YSc2InN4 (space group Pmm2, orthorhombic), +2% biaxial strain parallel to (010), zero out-of-plane strain
functional: DFT-PBEsol
total energy per atom referenced to zero strain: 12.51 meV/atom
average of the two in-plane principal stresses (tension taken as positive): 7.930 GPa

Pb2Cd2S3Te (space group Pm), +4.5% uniaxial strain along [010]
functional: DFT (LDA)
total energy per atom referenced to zero strain: 6.327 meV/atom
tension-positive uniaxial stress: 1.572 GPa

NaLiTeO4 (space group I-4, tetragonal), uniaxial strain ∥ [110]: +2.4%
functional: DFT-PBEsol
total energy per atom referenced to zero strain: 0.622 meV/atom
tension-positive uniaxial stress: 0.520 GPa

B2 NiMn, uniaxial strain ∥ [001]: +1.5%
functional: PET-OMat-S (machine-learned potential)
total energy per atom referenced to zero strain: 0.386 meV/atom
tension-positive uniaxial stress: 0.605 GPa

4H-Ge (space group P63/mmc), +2.4% biaxial strain in the (11-20) plane
functional: DFT-r2SCAN
total energy per atom referenced to zero strain: 12.90 meV/atom
average of the two in-plane principal stresses (tension taken as positive): 3.594 GPa

LiSr2AgO4 (space group P4/mmm, tetragonal), uniaxial strain ∥ [001]: -3%
functional: DFT-PBEsol
total energy per atom referenced to zero strain: 6.640 meV/atom
tension-positive uniaxial stress: -5.008 GPa

Mg3BN3 (magnesium boron nitride) (space group P4/mmm, tetragonal), uniaxial strain ∥ [110]: -1.2%
functional: DFT-r2SCAN
total energy per atom referenced to zero strain: 0.800 meV/atom
tension-positive uniaxial stress: -1.917 GPa

NbPt2 (space group Immm, orthorhombic), +1.6% biaxial strain parallel to (001), zero out-of-plane strain
functional: PET-MAD-S 1.6 (machine-learned potential)
total energy per atom referenced to zero strain: 11.74 meV/atom
average of the two in-plane principal stresses (tension taken as positive): 7.105 GPa

Cs2GeCl5I (space group I4mm), -0.75% biaxial strain in the (110) plane
functional: DFT-r2SCAN
total energy per atom referenced to zero strain: 0.224 meV/atom
average of the two in-plane principal stresses (tension taken as positive): -0.146 GPa

Al4P2AsSb (space group Amm2, orthorhombic), under biaxial strain of +1.5% in the (001) plane
functional: GFN1-xTB (tight binding)
total energy per atom referenced to zero strain: 2.614 meV/atom
average of the two in-plane principal stresses (tension taken as positive): 1.245 GPa

YZnPO (space group R-3m, rhombohedral), +6.75% shear, axes [1-100] and [11-20]
functional: PET-MAD-S 1.6+D3(BJ) (machine-learned potential)
total energy per atom referenced to zero strain: 13.37 meV/atom
shear component of the stress tensor: 3.966 GPa

MnPb2 (space group I4/mcm, tetragonal), +1.5% shear, axes [110] and [001]
functional: MACE-MPA-0 (machine-learned potential)
total energy per atom referenced to zero strain: 0.257 meV/atom
shear component of the stress tensor: 0.224 GPa

Cd5Hg2S6Se (space group Imm2), +2% uniaxial strain along [100]
functional: Stillinger-Weber (force field)
total energy per atom referenced to zero strain: 2.781 meV/atom
tension-positive uniaxial stress: 1.750 GPa

AgAlSe2 (space group P-4m2), +0.75% biaxial strain in the (001) plane
functional: PET-OMAD-S (machine-learned potential)
total energy per atom referenced to zero strain: 0.451 meV/atom
average of the two in-plane principal stresses (tension taken as positive): 0.405 GPa

ZnS (zinc sulfide) (space group P3m1, trigonal), under biaxial strain of -0.5% in the (10-10) plane
functional: DFT-r2SCAN
total energy per atom referenced to zero strain: 0.434 meV/atom
average of the two in-plane principal stresses (tension taken as positive): -0.714 GPa

Ge2SiC (space group Pmm2, orthorhombic), under biaxial strain of +1.5% in the (001) plane
functional: DFT-PBEsol
remark: doubtful: the k-mesh, or the interpolation on it, may be too coarse
total energy per atom referenced to zero strain: 4.157 meV/atom
average of the two in-plane principal stresses (tension taken as positive): 2.845 GPa

MnP-type nickel monosilicide (space group Pnma, orthorhombic), under biaxial strain of +2% in the (100) plane
functional: PET-OMAD-S (machine-learned potential)
total energy per atom referenced to zero strain: 6.002 meV/atom
average of the two in-plane principal stresses (tension taken as positive): 4.046 GPa

Cs2MgI2Cl2 (space group I4/mmm, tetragonal), uniaxial strain ∥ [100]: -0.75%
functional: r2SCAN+D3(BJ)-ATM
total energy per atom referenced to zero strain: 0.140 meV/atom
tension-positive uniaxial stress: -0.164 GPa

In2AlBN4 (space group I-4, tetragonal), uniaxial strain ∥ [110]: +2%
functional: DFT-PBEsol
total energy per atom referenced to zero strain: 3.287 meV/atom
tension-positive uniaxial stress: 4.853 GPa

CdSiN2 (space group I-42d, tetragonal), under biaxial strain of -2.25% in the (001) plane
functional: DFT-PBEsol
total energy per atom referenced to zero strain: 8.467 meV/atom
average of the two in-plane principal stresses (tension taken as positive): -5.218 GPa

La4Ti3O12 (space group R-3, rhombohedral), under biaxial strain of +1.2% in the (11-20) plane
functional: DFT-r2SCAN
total energy per atom referenced to zero strain: 3.175 meV/atom
average of the two in-plane principal stresses (tension taken as positive): 3.361 GPa

AlB3N4 (space group P-43m, cubic), uniaxial strain ∥ [111]: +1.5%
functional: DFT-r2SCAN
total energy per atom referenced to zero strain: 3.133 meV/atom
tension-positive uniaxial stress: 9.882 GPa

wurtzite boron phosphide (space group P6_3mc, hexagonal), uniaxial strain ∥ [11-20]: +3%
functional: GFN1-xTB (tight binding)
total energy per atom referenced to zero strain: 10.83 meV/atom
tension-positive uniaxial stress: 9.458 GPa

cubic gallium nitride, uniaxial strain ∥ [111]: -1.5%
functional: PET-OMat-S (machine-learned potential)
total energy per atom referenced to zero strain: 3.005 meV/atom
tension-positive uniaxial stress: -5.309 GPa